Computed values

HSE06 run on monoclinic PdPtTe2Se2 (010) (P21/c, No. 14), 13.0 Å thick finished: calculated band gap = 0.00 eV
HSE06 run on tetragonal intermetallic Ag4Zn5Al (110) (P4/mmm, No. 123), 5.9 Å thick finished: E_vac − E_F = 4.30 eV
r2SCAN run on Sc2Cu5NiGe (Cm) finished: avg. distance from Ni to its 9 NNs = 2.513 angstrom, avg. distance from Cu to its 9 NNs = 2.575 angstrom
r2SCAN+rVV10 run on Ca5Ge3O (Fmmm), Si substituting for Ge (8-fold site), 1 in 12 finished: energy of substitution = 0.55 eV
vdW-DF-cx run on RhCu2In (P4/mmm), Hg substituting for In, 1 in 8 finished: D(E) averaged from about 0.4 eV below to about 0.4 eV above E_F = 0.302 states/eV per atom
SevenNet-l3i5 (machine-learned potential) run on tetragonal intermetallic VFe4Ga3 (I4/mmm, No. 139), cadmium on the gallium site (site 2 of 2), 1/15 substitution finished: energy of substitution = 1.63 eV
HSE06 run on tetragonal intermetallic AgCu2 (110) (I4/mmm, No. 139), 3.8 Å thick (remark: doubtful: it includes the strain energy of another functional's geometry) finished: γ_surf = 1.09 J/m2
r2SCAN run on tetragonal intermetallic CaZn4Al2 (I4/mmm, No. 139), neutral nitrogen in an interstitial position, vs. pure elements, 28 atoms/cell finished: E_form = -0.62 eV